PBE0-D3(BJ)//ωB97X-D3(BJ) predicts that the protonolysis reaction TiF₄(g) + HBr(g) → TiBrF₃(g) + HF(g) (remark: the same calculation in ωB97M-V missed its lab check on transition metals' reaction enthalpies) has a reaction enthalpy at 298 K of 25.3 kJ/mol.
r²SCAN+rVV10//rev-vdW-DF2 predicts that SiH3SiH2SiH2 adsorbed on Ru/Si-terminated CsCl-type RuSi(110) precovered with 6.2 CO per nm² (in-plane cell area 0.97 nm²) (remark: the same calculation in rev-vdW-DF2 missed its lab check on clean surfaces) has a formation energy (against SiH4(g) and H2(g)) of -1.40 eV.
DFT (r2SCAN) predicts that a Ga atom (bonded to 4 O; 2.66 Å from the defect) at interstitial H (charge +1; as a hydroxyl; nearest metals Ga at 2.3 Å, Zn at 2.4 Å, Zn at 2.5 Å, Ga at 2.7 Å and Ga at 2.8 Å) in Ga-Zn-O in the amorphous phase (Ga:Zn at. ratio 1:1) (remark: such values missed their lab check; a learned potential made the glass) has a quadrupole coupling C_Q of ⁷¹Ga of -13.2 MHz and a field-gradient asymmetry η of 0.81.
rev-vdW-DF2//r²SCAN+rVV10 predicts that the reaction Hf* + 4 F* + 2 CO(g) → HfF4(CO)2(g) at the added Hf atom (originally bonded to 6 F) on (100) surface of HfF₄ with one extra HfF₄ unit (surface area of 1.52 nm² per cell) (remark: not checked against measurements) has an overall reaction energy per atom removed of 0.89 eV.
r²SCAN+rVV10 predicts that the reaction Si-Si + HCl → Si-Cl + H-Si of one molecule with one Si-Si bond in silicon-rich hydrogenated amorphous silicon nitride (SiN:H) with 13% H (modelled as Si52N56H16) (at one 2.44 Å bond picked as typical, with the attacked Si bonded to 3 N and 1 Si, and the leaving Si to 3 N and 1 Si at angles of 90°, 114° and 119° to the bond, in the product) (remark: the glass is a bond-switching model) has a Bader charge of the attacked Si of 3.02 e, a Bader charge of the leaving Si of 3.00 e, a Bader charge of the molecule's Cl of -0.77 e and a Bader charge of the transferred H of -0.71 e.
rev-vdW-DF2 on r²SCAN+rVV10 geometries gives one Cl atom on a free-standing h-BN sheet, one layer thick, with a Stone–Wales bond-rotation defect (landing site on approach from the upper side, the relaxed defect's two faces being inequivalent) (remark: bonds of the sheet break open; new bonds form within the sheet; the atom heals the defect) a net spin moment of 1 μB.
DFT (r2SCAN) gives a Ga atom (bonded to 5 O; 2.95 Å from the defect) at an O vacancy with one H 2.9 Å away (charge -1; as H on metal; the missing O was bonded to 3 Ga; the metals nearest to the vacant site are Ga at 1.5 Å, Ga at 1.6 Å, Ga at 2.1 Å, Ga at 3.1 Å and Ga at 3.5 Å) in Ga-Zn-O in the amorphous phase (Ga:Zn at. ratio 5:1) (remark: such values missed their lab check; a learned potential made the glass; metals trap two of the electrons; the sign means little, as η is near 1) a quadrupole coupling C_Q of ⁷¹Ga of -7.3 MHz and a field-gradient asymmetry η of 0.94.
DFT (r2SCAN) predicts that an In atom (bonded to 6 O; 3.84 Å from the defect) at an O vacancy holding one H (charge -1; as H on metal; the missing O was bonded to 2 In and 1 Ga; nearest metals Ga at 1.7 Å, In at 1.8 Å, In at 2.2 Å, Ga at 3.1 Å and Ga at 3.4 Å) in a-InGaZnO (In:Ga:Zn = 3:2:1) (remark: not checked against measurements; a learned potential made the glass; it may ionize in a larger cell; metals trap two of the electrons, and in HSE06 such forms are almost never as stable as charge +1; without the cell's charged background, about 0.2 eV higher per unit of positive charge; with the core hole its sign may differ) has an initial-state In 1s binding-energy shift (relative to its element's mean in the defect-free film) of 0.03 eV and an initial-state In 1s binding-energy shift (relative to the same atom without the defect) of -0.02 eV.